Relaxed structures from a DFT study of the reaction O-H* + Cu(acac)2 → O-Cu(acac)* + Hacac (first ligand exchange) on hydroxylated α-Al2O3(0001), with 15.3 bridging OH per nm²

They can include metastable forms and reference structures, such as a clean host or a free molecule. Learned potentials proposed many of the starting structures, and made any amorphous part.

A slab (Al49C10CuH35O88, net moment 1 μB), relaxed in r2SCAN+rVV10 with the first 35 atoms held:
183
Lattice="12.5758 0 0 -6.2879 10.891 0 0 0 25" pbc="T T F"
Al 0.001 0 6
Al 8.085 1.556 6
Al 3.594 3.112 6
Al -0.897 4.668 6
Al 7.187 6.224 6
Al 2.696 7.78 6
Al -1.796 9.335 6
O 11.002 0.59 6.137
O 1.299 1.069 6.137
O 3.871 1.453 6.137
O 6.511 2.146 6.137
O 9.383 2.625 6.137
O -0.621 3.009 6.137
O 2.019 3.702 6.137
O 4.892 4.181 6.137
O 7.464 4.565 6.137
O -2.472 5.258 6.137
O 0.401 5.737 6.137
O 2.972 6.121 6.137
O 5.612 6.814 6.137
O -4.091 7.293 6.137
O -1.519 7.677 6.137
O 1.121 8.369 6.137
O 3.994 8.848 6.137
O 6.565 9.233 6.137
O -3.37 9.925 6.137
O -0.498 10.404 6.137
O 2.074 10.789 6.137
Al 5.391 1.038 7.002
Al 0.899 2.594 7.002
Al 8.984 4.149 7.002
Al 4.492 5.705 7.002
Al 0.001 7.261 7.002
Al -4.491 8.817 7.002
Al 3.594 10.373 7.002
Al 2.696 0.519 7.281
Al 10.78 2.075 7.281
Al 6.289 3.631 7.28
Al 1.797 5.187 7.28
Al -2.694 6.743 7.281
Al 5.391 8.299 7.28
Al 0.899 9.854 7.281
O 4.275 0.066 8.282
O 6.789 0.558 8.28
O 9.596 0.932 8.279
O -0.215 1.622 8.28
O 2.298 2.114 8.279
O 5.107 2.489 8.279
O 7.869 3.177 8.28
O 10.382 3.67 8.279
O 0.615 4.044 8.279
O 3.378 4.732 8.279
O 5.891 5.226 8.278
O 8.7 5.6 8.279
O -1.115 6.289 8.279
O 1.398 6.784 8.278
O 4.209 7.156 8.277
O 6.97 7.845 8.28
O -3.092 8.339 8.277
O -0.283 8.712 8.28
O 2.479 9.401 8.279
O 4.992 9.893 8.277
O -4.775 10.269 8.28
Al 3.595 3.11 9.149
Al -0.896 4.668 9.149
Al 7.188 6.224 9.149
Al 2.697 7.78 9.148
Al 8.086 1.554 9.151
Al -1.796 9.333 9.154
Al 6.287 10.889 9.152
Al 5.388 1.035 9.613
Al 0.895 2.591 9.61
Al 8.98 4.148 9.609
Al 4.491 5.709 9.609
Al 0 7.267 9.612
Al -4.495 8.82 9.613
Al 3.591 10.371 9.613
O 8.36 0.111 10.472
O 11.188 0.483 10.459
O 1.114 0.964 10.469
O 3.873 1.68 10.467
O 6.693 2.037 10.465
O 9.194 2.517 10.463
O -0.622 3.231 10.467
O 2.201 3.588 10.467
O 4.706 4.08 10.467
O 7.466 4.788 10.466
O -2.292 5.142 10.472
O 0.21 5.629 10.459
O 2.966 6.34 10.451
O 5.8 6.699 10.467
O 8.302 7.189 10.463
O -1.522 7.898 10.462
O 1.309 8.265 10.473
O 3.805 8.739 10.465
O 6.561 9.455 10.464
O -3.186 9.813 10.469
O -0.687 10.294 10.466
Al 2.698 0.518 11.386
Al 10.776 2.068 11.384
Al 6.29 3.63 11.38
Al 1.793 5.186 11.377
Al -2.694 6.743 11.382
Al 5.393 8.294 11.408
Al 0.89 9.852 11.407
Al 12.557 0.012 11.723
Al 8.061 1.562 11.721
Al 3.57 3.136 11.719
Al -0.92 4.681 11.719
Al 7.167 6.249 11.717
Al 2.686 7.789 11.713
Al -1.814 9.357 11.728
O 4.223 7.309 12.548
O 6.92 0.445 12.58
O 9.606 1.103 12.565
O -0.415 1.544 12.624
O 2.451 2.003 12.618
H 0.339 2.159 12.628
O 5.109 2.674 12.585
O 7.673 3.098 12.621
O -2.047 3.556 12.614
H 8.438 3.701 12.633
O 0.621 4.216 12.575
O 3.167 4.663 12.619
O 6.061 5.107 12.628
H 3.902 5.3 12.618
O 8.708 5.775 12.58
O -1.307 6.215 12.615
O 1.534 6.676 12.575
H -0.552 6.83 12.594
O 6.767 7.761 12.626
O -2.937 8.223 12.617
O -0.274 8.885 12.57
O 5.121 9.786 12.567
H 3.052 9.943 12.605
O -4.763 10.433 12.562
O -2.22 10.881 12.629
H 4.834 0.59 12.652
H 7.499 8.397 12.659
O 2.307 9.313 12.668
H 2.871 1.692 13.424
H -1.663 3.25 13.439
H 6.531 4.804 13.41
H 1.837 6.394 13.442
H -2.529 7.955 13.444
H 7.141 0.217 13.491
H 9.74 1.356 13.481
H 5.221 3.021 13.471
H 0.803 4.497 13.473
H 8.83 6.112 13.468
H 4.354 7.479 13.486
H -0.096 9 13.507
H 5.258 9.588 13.497
H -4.578 10.63 13.479
H 7.254 2.621 14.749
H -0.102 1.024 14.821
H -1.248 6.33 14.826
H 4.617 5.278 14.881
Cu 2.455 9.157 15.078
O 3.425 7.501 15.251
O 0.742 8.287 15.288
O 4.184 9.994 15.273
O 1.52 10.835 15.262
C 10.684 0.298 15.645
C 8.322 1.051 15.632
C 2.939 6.369 15.574
C 0.559 7.075 15.619
C 3.945 5.269 15.741
C 12.125 0.685 15.804
C 7.365 2.197 15.756
H 3.475 4.292 15.825
C 1.577 6.116 15.77
C -0.867 6.651 15.805
C 9.688 1.265 15.851
H 6.393 1.835 16.093
H 1.287 5.117 16.066
H -6.153 10.709 16.109
H 9.997 2.245 16.189
H -1.461 7.496 16.152
H 7.738 2.974 16.421
H -0.324 1.498 16.517
H -0.955 5.818 16.501
H 4.541 5.468 16.636

A slab (Al49C10CuH35O88, net moment 1 μB), relaxed in r2SCAN+rVV10 with the first 35 atoms held:
183
Lattice="12.5758 0 0 -6.2879 10.891 0 0 0 25" pbc="T T F"
Al 0.001 0 6
Al 8.085 1.556 6
Al 3.594 3.112 6
Al -0.897 4.668 6
Al 7.187 6.224 6
Al 2.696 7.78 6
Al -1.796 9.335 6
O 11.002 0.59 6.137
O 1.299 1.069 6.137
O 3.871 1.453 6.137
O 6.511 2.146 6.137
O 9.383 2.625 6.137
O -0.621 3.009 6.137
O 2.019 3.702 6.137
O 4.892 4.181 6.137
O 7.464 4.565 6.137
O -2.472 5.258 6.137
O 0.401 5.737 6.137
O 2.972 6.121 6.137
O 5.612 6.814 6.137
O -4.091 7.293 6.137
O -1.519 7.677 6.137
O 1.121 8.369 6.137
O 3.994 8.848 6.137
O 6.565 9.233 6.137
O -3.37 9.925 6.137
O -0.498 10.404 6.137
O 2.074 10.789 6.137
Al 5.391 1.038 7.002
Al 0.899 2.594 7.002
Al 8.984 4.149 7.002
Al 4.492 5.705 7.002
Al 0.001 7.261 7.002
Al -4.491 8.817 7.002
Al 3.594 10.373 7.002
Al 2.696 0.519 7.281
Al 10.78 2.075 7.281
Al 6.289 3.631 7.28
Al 1.797 5.187 7.28
Al -2.694 6.743 7.28
Al 5.39 8.298 7.281
Al 0.899 9.854 7.281
O 4.276 0.065 8.279
O 6.79 0.559 8.278
O 9.599 0.933 8.28
O -0.216 1.621 8.281
O 2.296 2.116 8.277
O 5.108 2.489 8.278
O 7.869 3.177 8.281
O 10.382 3.671 8.278
O 0.615 4.044 8.278
O 3.378 4.733 8.277
O 5.89 5.226 8.277
O 8.699 5.6 8.28
O -1.116 6.289 8.28
O 1.398 6.783 8.277
O 4.207 7.156 8.28
O 6.971 7.845 8.28
O -3.092 8.338 8.278
O -0.284 8.712 8.278
O 2.479 9.401 8.28
O 4.993 9.894 8.28
O -4.775 10.267 8.28
Al 3.595 3.112 9.145
Al -0.896 4.667 9.148
Al 7.185 6.222 9.149
Al 0.002 -0.001 9.152
Al 8.087 1.554 9.15
Al 2.695 7.777 9.154
Al -1.795 9.334 9.15
Al 5.388 1.039 9.612
Al 0.9 2.594 9.612
Al 8.978 4.15 9.611
Al 4.488 5.707 9.611
Al -0.001 7.263 9.609
Al -4.495 8.818 9.611
Al 3.592 10.369 9.613
O 8.365 0.122 10.466
O 11.185 0.477 10.472
O 1.111 0.961 10.466
O 3.862 1.672 10.45
O 6.698 2.033 10.469
O 9.2 2.523 10.469
O -0.622 3.23 10.464
O 2.208 3.599 10.466
O 4.702 4.077 10.467
O 7.461 4.786 10.466
O -2.29 5.144 10.472
O 0.209 5.629 10.459
O 2.964 6.334 10.462
O 5.799 6.703 10.462
O 8.301 7.187 10.466
O -1.518 7.9 10.466
O 1.304 8.26 10.462
O 3.805 8.738 10.467
O 6.562 9.454 10.469
O -3.186 9.811 10.468
O -0.683 10.301 10.467
Al 2.697 0.516 11.394
Al 10.782 2.074 11.385
Al 6.284 3.625 11.402
Al 1.793 5.187 11.39
Al -2.693 6.742 11.383
Al 5.384 8.294 11.398
Al 0.902 9.853 11.385
Al 12.557 0.014 11.723
Al 8.065 1.576 11.719
Al 3.579 3.113 11.707
Al -0.916 4.686 11.716
Al 7.166 6.238 11.713
Al 2.669 7.793 11.729
Al -1.816 9.361 11.721
O 5.114 2.641 12.545
O 4.215 7.329 12.544
O 6.952 0.443 12.622
O 9.608 1.111 12.578
O -0.409 1.546 12.625
O 2.431 2.003 12.572
H 0.349 2.159 12.61
O 7.67 3.1 12.629
O -2.025 3.558 12.628
H 8.414 3.726 12.647
O 0.631 4.213 12.559
O 6.029 5.12 12.595
H 3.956 5.259 12.602
O 8.707 5.766 12.571
O -1.307 6.217 12.622
O 1.536 6.664 12.58
H -0.551 6.832 12.601
O 6.777 7.766 12.623
O -2.941 8.222 12.611
H 7.528 8.386 12.622
O -0.279 8.884 12.576
O 2.269 9.319 12.628
O 5.132 9.787 12.604
O -4.768 10.427 12.572
O -2.228 10.872 12.63
H 4.792 0.619 12.672
O 3.204 4.64 12.667
H 3.035 9.916 12.654
H 7.381 0.13 13.423
H -1.586 3.274 13.435
H -2.531 7.939 13.432
H 9.757 1.419 13.472
H 2.685 1.845 13.486
H 5.199 2.823 13.487
H 0.789 4.478 13.465
H 6.365 4.868 13.459
H 8.847 6.039 13.477
H 1.735 6.472 13.503
H 4.327 7.32 13.496
H -0.122 9.181 13.472
H 5.458 9.484 13.453
H -4.552 10.672 13.471
H 0.159 1.06 14.817
H 6.452 7.938 14.843
H 7.4 2.504 14.888
H -0.909 6.407 14.904
Cu 3.297 4.508 15.051
O 4.288 6.165 15.219
O 2.33 2.848 15.271
O 4.899 3.447 15.251
O 1.685 5.56 15.254
C 1.13 2.726 15.664
C 6.02 3.86 15.702
C 0.565 5.137 15.703
C 5.475 6.273 15.661
C 0.62 1.32 15.779
C 5.992 7.673 15.804
C 7.059 2.796 15.889
C 0.259 3.794 15.937
C 6.333 5.199 15.947
C -0.488 6.185 15.893
H 1.449 0.64 15.974
H 5.167 8.357 16.003
H -0.73 3.558 16.306
H 7.316 5.428 16.335
H -0.038 7.096 16.287
H 6.611 1.924 16.365
H 7.911 3.15 16.466
H -1.29 5.842 16.546
H -0.139 1.223 16.554
H 6.747 7.754 16.584

A slab (Al49C10CuH35O88, net moment 1 μB), relaxed in r2SCAN+rVV10 with the first 35 atoms held:
183
Lattice="12.5758 0 0 -6.2879 10.891 0 0 0 25" pbc="T T F"
Al 0.001 0 6
Al 8.085 1.556 6
Al 3.594 3.112 6
Al -0.897 4.668 6
Al 7.187 6.224 6
Al 2.696 7.78 6
Al -1.796 9.335 6
O 11.002 0.59 6.137
O 1.299 1.069 6.137
O 3.871 1.453 6.137
O 6.511 2.146 6.137
O 9.383 2.625 6.137
O -0.621 3.009 6.137
O 2.019 3.702 6.137
O 4.892 4.181 6.137
O 7.464 4.565 6.137
O -2.472 5.258 6.137
O 0.401 5.737 6.137
O 2.972 6.121 6.137
O 5.612 6.814 6.137
O -4.091 7.293 6.137
O -1.519 7.677 6.137
O 1.121 8.369 6.137
O 3.994 8.848 6.137
O 6.565 9.233 6.137
O -3.37 9.925 6.137
O -0.498 10.404 6.137
O 2.074 10.789 6.137
Al 5.391 1.038 7.002
Al 0.899 2.594 7.002
Al 8.984 4.149 7.002
Al 4.492 5.705 7.002
Al 0.001 7.261 7.002
Al -4.491 8.817 7.002
Al 3.594 10.373 7.002
Al 2.696 0.518 7.28
Al 10.78 2.075 7.281
Al 6.288 3.63 7.28
Al 1.797 5.187 7.281
Al -2.693 6.743 7.28
Al 5.389 8.3 7.281
Al 0.9 9.854 7.281
O 4.278 0.062 8.278
O 6.79 0.561 8.279
O 9.597 0.936 8.279
O -0.216 1.622 8.279
O 2.297 2.115 8.274
O 5.107 2.49 8.278
O 7.867 3.18 8.285
O 10.38 3.672 8.279
O 0.615 4.044 8.278
O 3.378 4.732 8.279
O 5.889 5.225 8.281
O 8.696 5.599 8.282
O -1.114 6.287 8.279
O 1.403 6.781 8.281
O 4.206 7.154 8.282
O 6.97 7.845 8.279
O -3.091 8.336 8.276
O -0.28 8.71 8.278
O 2.478 9.403 8.28
O 4.993 9.896 8.277
O -4.773 10.267 8.277
Al 3.593 3.11 9.142
Al -0.896 4.666 9.148
Al 7.183 6.225 9.146
Al -1.791 9.33 9.148
Al 0.002 0 9.152
Al 8.086 1.556 9.153
Al 2.697 7.784 9.162
Al 5.391 1.032 9.611
Al 0.896 2.591 9.611
Al 8.974 4.153 9.614
Al 4.488 5.706 9.611
Al 0.008 7.26 9.612
Al -4.491 8.819 9.606
Al 3.592 10.378 9.613
O 3.86 1.66 10.446
O 8.364 0.129 10.465
O 11.186 0.486 10.468
O 1.113 0.957 10.46
O 6.691 2.036 10.471
O 9.193 2.529 10.473
O -0.624 3.232 10.462
O 2.205 3.59 10.462
O 4.694 4.075 10.475
O 7.45 4.792 10.479
O -2.292 5.144 10.474
O 0.215 5.629 10.463
O 2.979 6.324 10.485
O 5.795 6.711 10.467
O 8.305 7.186 10.458
O -1.513 7.895 10.462
O 1.316 8.248 10.469
O 3.804 8.745 10.458
O 6.567 9.462 10.456
O -3.179 9.802 10.462
O -0.674 10.294 10.465
Al 2.698 0.493 11.389
Al 10.778 2.077 11.39
Al 6.27 3.627 11.398
Al 1.796 5.177 11.397
Al -2.689 6.74 11.383
Al 5.391 8.33 11.384
Al 0.917 9.846 11.386
Al -0.011 0.029 11.726
Al 8.056 1.586 11.725
Al 3.557 3.07 11.699
Al -0.913 4.684 11.716
Al 7.173 6.259 11.704
Al 2.703 7.78 11.749
Al -1.801 9.351 11.718
O 5.105 2.654 12.546
O 6.948 0.444 12.621
O 9.597 1.127 12.583
O -0.41 1.555 12.626
O 2.419 1.964 12.56
H 0.339 2.177 12.625
O 7.645 3.124 12.626
O -2.027 3.562 12.63
O 0.627 4.215 12.563
O 5.967 5.178 12.607
O 8.694 5.766 12.577
O -1.309 6.213 12.622
O 1.578 6.648 12.607
H -0.558 6.834 12.623
O 4.256 7.457 12.622
O 6.791 7.784 12.605
O -2.932 8.217 12.608
H 7.537 8.407 12.62
O -0.264 8.871 12.57
O 2.28 9.32 12.617
O 5.124 9.818 12.577
O -4.764 10.409 12.559
O -2.22 10.858 12.624
H 4.805 0.598 12.671
H 8.393 3.746 12.65
O 3.161 4.56 12.694
H 4.002 5.037 12.696
H 3.048 9.916 12.651
H 4.642 6.604 12.835
H 7.37 0.136 13.428
H -1.586 3.273 13.436
H -2.528 7.94 13.433
H 5.347 9.445 13.431
H 9.753 1.426 13.479
H 2.634 1.8 13.483
H 5.164 2.789 13.497
H 0.788 4.538 13.453
H 6.285 4.937 13.485
H 8.825 6.069 13.476
H 1.816 6.459 13.521
H -0.098 9.142 13.472
H -4.541 10.632 13.462
H 0.038 0.596 14.809
H 6.034 7.858 14.81
H 7.255 2.6 14.886
H -1.277 5.914 14.884
Cu 2.988 4.239 15.156
O 2.138 2.509 15.308
O 4.676 3.326 15.323
O 1.29 5.16 15.28
O 3.795 5.973 15.314
C 4.997 6.215 15.623
H 4.517 8.292 15.636
C 0.937 2.296 15.664
C 5.776 3.863 15.701
C 0.194 4.654 15.707
C 5.4 7.659 15.682
C 0.519 0.858 15.759
H 1.39 0.222 15.915
C 6.917 2.906 15.883
C -0.017 3.293 15.925
C 5.979 5.232 15.867
C -0.93 5.627 15.886
H 6.961 5.567 16.173
H -0.992 2.978 16.27
H 6.57 2.02 16.415
H 7.752 3.362 16.412
H -1.759 5.2 16.448
H -0.559 6.526 16.379
H -0.208 0.701 16.556
H 5.982 7.865 16.583

A slab (Al49C10CuH35O88, net moment 1 μB), relaxed in r2SCAN+rVV10 with the first 35 atoms held:
183
Lattice="12.5758 0 0 -6.2879 10.891 0 0 0 25" pbc="T T F"
Al 0.001 0 6
Al 8.085 1.556 6
Al 3.594 3.112 6
Al -0.897 4.668 6
Al 7.187 6.224 6
Al 2.696 7.78 6
Al -1.796 9.335 6
O 11.002 0.59 6.137
O 1.299 1.069 6.137
O 3.871 1.453 6.137
O 6.511 2.146 6.137
O 9.383 2.625 6.137
O -0.621 3.009 6.137
O 2.019 3.702 6.137
O 4.892 4.181 6.137
O 7.464 4.565 6.137
O -2.472 5.258 6.137
O 0.401 5.737 6.137
O 2.972 6.121 6.137
O 5.612 6.814 6.137
O -4.091 7.293 6.137
O -1.519 7.677 6.137
O 1.121 8.369 6.137
O 3.994 8.848 6.137
O 6.565 9.233 6.137
O -3.37 9.925 6.137
O -0.498 10.404 6.137
O 2.074 10.788 6.137
Al 5.39 1.038 7.002
Al 0.899 2.594 7.002
Al 8.984 4.149 7.002
Al 4.492 5.705 7.002
Al 0.001 7.261 7.002
Al -4.49 8.817 7.002
Al 3.594 10.373 7.002
Al 2.695 0.52 7.281
Al 10.78 2.075 7.281
Al 6.289 3.631 7.282
Al 1.797 5.186 7.281
Al -2.694 6.742 7.281
Al 5.391 8.298 7.28
Al 0.899 9.854 7.281
O 4.274 0.066 8.28
O 6.788 0.561 8.279
O 9.598 0.933 8.277
O -0.216 1.622 8.28
O 2.297 2.116 8.277
O 5.107 2.489 8.28
O 7.868 3.177 8.28
O 10.381 3.67 8.278
O 0.614 4.045 8.279
O 3.377 4.734 8.281
O 5.891 5.226 8.28
O 8.698 5.6 8.28
O -1.113 6.289 8.281
O 1.399 6.782 8.279
O 4.209 7.156 8.278
O 6.971 7.845 8.28
O -3.091 8.338 8.279
O -0.283 8.712 8.279
O 2.479 9.399 8.279
O 4.993 9.894 8.278
O -4.774 10.267 8.279
Al 0.001 0 9.149
Al 8.087 1.556 9.149
Al 2.698 7.778 9.148
Al -1.795 9.336 9.149
Al 3.593 3.11 9.153
Al -0.899 4.665 9.152
Al 7.187 6.222 9.152
Al 5.39 1.043 9.613
Al 0.894 2.596 9.613
Al 8.981 4.147 9.614
Al 4.491 5.703 9.613
Al -0.003 7.259 9.61
Al -4.494 8.815 9.61
Al 3.593 10.376 9.609
O 8.355 0.117 10.452
O 11.189 0.477 10.465
O 1.116 0.965 10.464
O 3.866 1.674 10.462
O 6.699 2.041 10.474
O 9.194 2.515 10.465
O -0.625 3.232 10.464
O 2.204 3.589 10.469
O 4.702 4.071 10.465
O 7.462 4.779 10.473
O -2.286 5.151 10.46
O 0.216 5.632 10.469
O 2.973 6.347 10.466
O 5.797 6.705 10.464
O 8.297 7.185 10.465
O -1.52 7.899 10.468
O 1.303 8.256 10.468
O 3.808 8.746 10.465
O 6.567 9.455 10.466
O -3.189 9.809 10.472
O -0.688 10.298 10.461
Al 2.695 0.519 11.382
Al 10.783 2.07 11.409
Al 6.278 3.63 11.408
Al 1.801 5.186 11.386
Al -2.698 6.736 11.385
Al 5.392 8.298 11.382
Al 0.895 9.854 11.378
Al 12.556 0.024 11.717
Al 8.075 1.567 11.714
Al 3.575 3.133 11.728
Al -0.917 4.68 11.723
Al 7.164 6.231 11.723
Al 2.672 7.802 11.718
Al -1.817 9.348 11.72
O 9.611 1.089 12.55
O 6.925 0.453 12.581
H 4.837 0.607 12.596
O -0.42 1.536 12.627
O 2.452 1.998 12.617
O 5.115 2.662 12.566
O 10.512 3.563 12.565
H 8.44 3.722 12.605
O 0.628 4.21 12.561
O 3.169 4.657 12.628
O 6.022 5.114 12.58
H 3.936 5.256 12.648
O 8.708 5.771 12.565
O -1.312 6.212 12.626
O 1.553 6.672 12.618
H -0.558 6.827 12.631
O 4.212 7.335 12.578
O 6.771 7.765 12.624
O -2.943 8.223 12.615
H 7.531 8.374 12.641
O -0.276 8.886 12.577
O 2.275 9.333 12.616
O 5.15 9.777 12.615
H 3.013 9.969 12.601
O -4.768 10.441 12.58
O -2.206 10.882 12.615
H 0.315 2.17 12.659
O 7.696 3.091 12.668
H 7.239 0.179 13.446
H 2.86 1.732 13.444
H 1.969 6.362 13.426
H -2.558 7.917 13.439
H 5.574 9.5 13.431
H 9.745 1.232 13.491
H 5.294 2.764 13.506
H -1.938 3.362 13.497
H 0.813 4.406 13.478
H 6.241 4.89 13.492
H 8.847 6.02 13.482
H 4.348 7.639 13.475
H -0.103 9.173 13.475
H -4.647 10.778 13.468
H 4.073 0.156 14.827
H -0.972 5.621 14.807
H 6.371 7.289 14.767
H 3.166 9.519 14.861
Cu 7.825 2.928 15.063
O 8.752 1.246 15.263
O 6.088 2.1 15.252
O 9.571 3.732 15.262
O 6.923 4.626 15.256
C 5.872 0.906 15.629
C -2.77 4.922 15.637
C 7.458 5.719 15.635
C 8.237 0.149 15.654
C 4.433 0.519 15.799
C -1.323 5.284 15.791
C 6.521 6.88 15.776
C 8.828 5.906 15.853
C 2.914 9.909 15.852
C 0.579 10.829 15.851
H 3.847 1.391 16.087
H -0.75 4.408 16.091
H 5.561 6.536 16.161
H -3.419 6.878 16.197
H 0.264 9.856 16.203
H 3.826 10.284 16.317
H 6.93 7.664 16.411
H 2.487 9.103 16.445
H -1.178 6.095 16.504
H -1.977 10.614 16.532

A slab (Al49C5CuH27O86, net moment 1 μB), relaxed in r2SCAN+rVV10 with the first 35 atoms held:
168
Lattice="12.5758 0 0 -6.2879 10.891 0 0 0 25" pbc="T T F"
Al 0.001 0 6
Al 8.085 1.556 6
Al 3.594 3.112 6
Al -0.897 4.668 6
Al 7.187 6.224 6
Al 2.696 7.78 6
Al -1.796 9.335 6
O 11.002 0.59 6.137
O 1.299 1.069 6.137
O 3.871 1.453 6.137
O 6.511 2.146 6.137
O 9.383 2.625 6.137
O -0.621 3.009 6.137
O 2.019 3.702 6.137
O 4.892 4.181 6.137
O 7.464 4.565 6.137
O -2.472 5.258 6.137
O 0.401 5.737 6.137
O 2.972 6.121 6.137
O 5.612 6.814 6.137
O -4.091 7.293 6.137
O -1.519 7.677 6.137
O 1.121 8.369 6.137
O 3.994 8.848 6.137
O 6.565 9.233 6.137
O -3.37 9.925 6.137
O -0.498 10.404 6.137
O 2.074 10.789 6.137
Al 5.391 1.038 7.002
Al 0.899 2.594 7.002
Al 8.984 4.149 7.002
Al 4.492 5.705 7.002
Al 0.001 7.261 7.002
Al -4.491 8.817 7.002
Al 3.594 10.373 7.002
Al 2.695 0.518 7.279
Al 10.78 2.076 7.281
Al 6.291 3.632 7.28
Al 1.795 5.188 7.281
Al -2.692 6.741 7.281
Al 5.389 8.298 7.282
Al 0.9 9.853 7.281
O 4.275 0.067 8.285
O 6.789 0.559 8.28
O 9.598 0.932 8.279
O -0.213 1.618 8.278
O 2.3 2.112 8.274
O 5.105 2.486 8.28
O 7.866 3.177 8.28
O 10.38 3.671 8.275
O 0.616 4.042 8.279
O 3.378 4.736 8.276
O 5.892 5.229 8.277
O 8.699 5.602 8.277
O -1.116 6.29 8.278
O 1.4 6.784 8.277
O 4.208 7.157 8.283
O 6.97 7.846 8.283
O -3.093 8.34 8.278
O -0.283 8.714 8.277
O 2.481 9.4 8.282
O 4.993 9.892 8.28
O -4.775 10.27 8.282
Al 12.574 -0.001 9.149
Al 8.088 1.556 9.15
Al 3.591 3.116 9.131
Al -1.792 9.33 9.149
Al -0.903 4.667 9.165
Al 7.19 6.221 9.151
Al 2.693 7.777 9.16
Al 5.392 1.036 9.609
Al 0.894 2.605 9.609
Al 8.989 4.153 9.612
Al 4.489 5.714 9.613
Al -0.001 7.259 9.612
Al -4.495 8.813 9.61
Al 3.589 10.368 9.614
O -0.634 3.218 10.447
O 0.206 5.624 10.447
O 8.359 0.118 10.467
O 11.186 0.475 10.466
O 1.118 0.98 10.473
O 3.867 1.675 10.475
O 6.694 2.032 10.469
O 9.19 2.517 10.462
O 2.226 3.583 10.458
O 4.728 4.075 10.45
O 7.469 4.792 10.462
O -2.283 5.137 10.47
O 2.967 6.341 10.467
O 5.8 6.704 10.472
O 8.303 7.188 10.466
O -1.52 7.905 10.462
O 1.306 8.263 10.463
O 3.808 8.743 10.478
O 6.57 9.464 10.471
O -3.191 9.814 10.467
O -0.688 10.302 10.469
Al 2.69 0.51 11.357
Al 10.768 2.078 11.377
Al 6.313 3.636 11.383
Al 1.764 5.177 11.393
Al -2.679 6.727 11.384
Al 5.393 8.302 11.393
Al 0.899 9.846 11.387
Al 12.551 0.033 11.724
Al 8.061 1.57 11.722
Al 3.621 3.145 11.674
Al 7.173 6.251 11.724
Al 2.67 7.781 11.741
Al -1.825 9.358 11.723
Al -0.868 4.669 11.765
O 4.059 0.017 12.614
O 6.937 0.441 12.614
H 4.833 0.607 12.624
O 9.6 1.093 12.567
O -0.436 1.556 12.618
H 0.248 2.246 12.581
O 5.132 2.66 12.562
O 7.675 3.098 12.627
O -2.045 3.554 12.61
H 8.438 3.702 12.645
O 0.662 4.193 12.557
O 3.215 4.66 12.595
O 6.053 5.112 12.614
O 8.711 5.768 12.567
O -1.32 6.212 12.617
O 1.515 6.668 12.553
H -0.558 6.816 12.64
O 4.223 7.317 12.573
O 6.771 7.772 12.632
O -2.947 8.228 12.61
O -0.288 8.894 12.577
O 2.27 9.311 12.642
O 5.153 9.785 12.62
O -4.759 10.491 12.576
O 2.49 2.086 12.726
H 3.93 5.316 12.669
H 7.536 8.372 12.656
H 3.023 9.926 12.658
H 7.345 0.151 13.434
H 3.029 1.671 13.415
H -1.656 3.286 13.447
H 6.464 4.824 13.433
H -2.545 7.933 13.431
H 5.557 9.491 13.44
H 9.775 1.372 13.465
H 5.258 2.959 13.463
H 8.896 6.012 13.473
H 1.524 6.371 13.47
H 4.391 7.548 13.486
H -0.128 9.163 13.481
H -4.605 10.777 13.476
Cu 1.741 3.678 13.963
O 1.477 5.291 15.04
O 2.879 2.873 15.262
H 2.313 7.758 15.297
C 2.381 5.699 15.835
H 5.296 2.281 16.029
C 3.582 3.548 16.081
C 2.292 7.153 16.209
C 3.414 4.908 16.358
H 1.329 7.341 16.688
C 4.668 2.774 16.775
H 3.095 7.466 16.873
H 4.105 5.372 17.048
H 4.214 1.983 17.376
H 5.284 3.403 17.414
